With HSE, we obtain for xenotime-type scandium orthoarsenate a calculated VBM–CBM gap of 5.99 eV.

Calculations on rhombohedral La3 O6 Y1 (space group R3̄, #148) with DD-r2SCANH with spin-orbit coupling yield a calculated VBM–CBM gap of 6.36 eV.

Calculations on LiNi4As2 (space group P42/mnm) with r²SCAN yield a calculated VBM–CBM gap of 0.00 eV.

With HSE, we obtain for rhombohedral Cu1 F6 Pa1 (space group R3̄, #148) a calculated VBM–CBM gap of 1.59 eV.

With HSE, we obtain for triclinic B12 Ni1 O54 S11 (space group P1, #1) a calculated VBM–CBM gap of 2.35 eV.

With HSE, we obtain for cubic Mg4 O7 Te1 (space group F4̄3m, #216) a calculated VBM–CBM gap of 2.63 eV.

Calculations on monoclinic ordered GaSe₀.₇₅S₀.₂₅ (space group Cm, #8) with HSE yield a calculated VBM–CBM gap of 2.00 eV.

Calculations on tetragonal Be1 Ga2 Te4 (space group I4̄, #82) with HSE yield a calculated VBM–CBM gap of 1.58 eV.

With HSE, we obtain for rhombohedral Bi2 Sr1 Te4 (space group R3̄m, #166) a calculated VBM–CBM gap of 1.29 eV.

With DD-RSH-CAM with spin-orbit coupling, we obtain for orthorhombic Cd1 N2 Si1 (space group Pna2₁, #33) a calculated VBM–CBM gap of 3.26 eV.

Calculations on tetragonal B2 Ru2 Si1 (space group I4/mmm, #139) with r²SCAN yield a calculated VBM–CBM gap of 0.00 eV.

With G0W0 with spin-orbit coupling, we obtain for monoclinic Ag1 O2 Pt1 (space group P2/m, #10) a calculated VBM–CBM gap of 1.39 eV.

With G0W0 with spin-orbit coupling, we obtain for monoclinic LiPbI₃ (lithium lead triiodide) (space group P2₁/m, #11) a calculated VBM–CBM gap of 3.38 eV.

With HSE, we obtain for Ba24MoTe15O72 (space group P3m1) a calculated VBM–CBM gap of 4.48 eV.

With HSE, we obtain for triclinic PtC₄O₂N₂H₁₀Cl₂ (space group P1̄, #2) a calculated VBM–CBM gap of 4.28 eV.

Calculations on monoclinic Be2 Se3 Zn1 (space group Cc, #9) with HSE yield a calculated VBM–CBM gap of 3.52 eV.

Calculations on cubic Lu₂Sn₂O₇ (lutetium stannate) (space group Fd3̄m, #227) with HSE yield a calculated VBM–CBM gap of 4.40 eV.

With HSE, we obtain for Mg3PON3 (space group Pmn21) a calculated VBM–CBM gap of 4.39 eV.

With HSEsol, we obtain for GaGeSe (space group R-3m) a calculated VBM–CBM gap of 1.05 eV.

Calculations on cubic ordered Ge₀.₁₂₅Si₀.₈₇₅ (space group I4̄3m, #217) with HSE yield a calculated VBM–CBM gap of 1.10 eV.

With r²SCAN, we obtain for Gd7Ni8SbO16 (space group P-1) a calculated VBM–CBM gap of 0.52 eV.

Calculations on rhombohedral La4 O12 Zr3 (space group R3̄, #148) with r²SCAN yield a calculated VBM–CBM gap of 4.52 eV.

Calculations on hexagonal Ni3 S3 Tl1 (space group P6₃/m, #176) with HSE06 with spin-orbit coupling yield a calculated VBM–CBM gap of 0.00 eV.

With DD-r2SCANH with spin-orbit coupling, we obtain for delta-strontium metasilicate a calculated VBM–CBM gap of 8.29 eV.